Formula; Space group; System; Functional; Remark; Result
FrLiMgTe2; I-4m2; neutral Mg vacancy, 25-atom cell; MS1; -; "net spin magnetisation per cell 2 μB; maximum site-projected spin moment 0.232 μB"
MgLa2GeO6; R-3; W substituting for La, 1 in 6; PBEsol; -; "net spin magnetisation per cell 3 μB; maximum site-projected spin moment 2.104 μB"
MnI4; P-1; vanadium substitutional on Mn, 1 in 6; r²SCAN+rVV10; doubtful: the moment doesn't fit the electron count, so bands are partly filled on this k-mesh; "net spin magnetisation per cell 16.25 μB; maximum site-projected spin moment 3.795 μB"
PdFeCl4; I-4; neutral Cl vacancy, 24-atom cell; B3PW91; -; "net spin magnetisation per cell 17 μB; maximum site-projected spin moment 3.590 μB"
GaAlBAs3; Cm; Sn substituting for As (site 1 of 3), 1 in 18; optB88-vdW; doubtful; "net spin magnetisation per cell 0.333 μB; maximum site-projected spin moment 0.058 μB"
palmierite-type strontium orthovanadate; -; Sn substitutional on vanadium, 12.5% Sn; r2SCAN; -; net spin magnetisation per cell 1 μB
CuInCr4S8; F-43m; As substituting for S (next to 3 Cr and 1 In), 1 in 16; r2SCAN; -; "net spin magnetisation per cell 23 μB; maximum site-projected spin moment 2.922 μB"
MgCd5S2Se4; R3; neutral Cd vacancy (next to 4 Se), 24-atom cell; LDA; doubtful: the moment doesn't fit the electron count, so bands are partly filled on this k-mesh; "net spin magnetisation per cell 1.502 μB; maximum site-projected spin moment 0.339 μB"
CuMnTe2; P-4m2; neutral Cu interstitial, 32-atom cell; HSE06; -; "net spin magnetisation per cell 33 μB; maximum site-projected spin moment 4.476 μB"
MgY6Ru5; C2/m; Fe substitutional on Ru (site 3 of 3), 1 in 10; r2SCAN; -; "net spin magnetisation per cell 2.761 μB; maximum site-projected spin moment 2.982 μB"
Cs4H3Br; Pmmm; neutral Br vacancy, 32-atom cell; PBEsol; -; "net spin magnetisation per cell 1 μB; maximum site-projected spin moment 0.025 μB"
Bi2FeAlO6; R-3; Cd substitutional on Fe, 1 in 4; LDA; not the ground state; "net spin magnetisation per cell 14 μB; maximum site-projected spin moment 3.833 μB"
RuRhCoAl; P3m1; neutral antisite Al on the Ru sublattice, 36-atom cell; HSE06; doubtful; net spin magnetisation per cell 25.92 μB
Na2MnNiO4; P2/m; neutral Mn vacancy, 32-atom cell; r2SCAN; -; "net spin magnetisation per cell 13 μB; maximum site-projected spin moment 2.852 μB"
calcium metagermanate wollastonite; -; Na substitutional on Ca (site 3 of 3), 1 in 6; r²SCAN+D3(BJ)-ATM; -; "net spin magnetisation per cell 1 μB; maximum site-projected spin moment 0.506 μB"
wolframite-type nickel(II) molybdate; -; Re substitutional on Mo, 1 in 4; PBEsol; not the ground state; "net spin magnetisation per cell 7 μB; maximum site-projected spin moment 1.399 μB"
MnFe2Rh9; P4/mmm; neutral Fe vacancy, 48-atom cell; r2SCAN; "not the ground state; doubtful"; net spin magnetisation per cell 44.47 μB
corundum-type In2O3; R-3c; Li substituting for In, 6.25% Li; r2SCAN; -; "net spin magnetisation per cell 2 μB; maximum site-projected spin moment 0.208 μB"
SrMoGeO5; C2/c; neutral H interstitial defect, 32-atom cell; r2SCAN; -; "net spin magnetisation per cell 9 μB; maximum site-projected spin moment 1.557 μB"
Ga2PbBr6; R3; Sn substitutional on Ga (site 1 of 2), 1 in 8; rVV10; -; "net spin magnetisation per cell 1 μB; maximum site-projected spin moment 0.205 μB"
KHS (potassium sulfhydrate); Cmcm; P substitutional on S, 1 in 8; PBEsol+D3(BJ); -; "net spin magnetisation per cell 1 μB; maximum site-projected spin moment 0.341 μB"
Mo4ReS5Se5; P1; As substitutional on Se (site 4 of 5), 1 in 10; HISS; doubtful: the cells may differ in a second way, such as a distortion that only some of them made, so their differences needn't come from the stated change; "net spin magnetisation per cell 1 μB; maximum site-projected spin moment 0.484 μB"
YBiCl6; C2; S substitutional on Cl (site 2 of 3), 1 in 24; optB88-vdW; -; "net spin magnetisation per cell 1 μB; maximum site-projected spin moment 0.508 μB"
cubic CaSiO3 perovskite; Pm-3m; Rh substituting for Ca, 1 in 8; optB88-vdW; -; "net spin magnetisation per cell 3 μB; maximum site-projected spin moment 2.248 μB"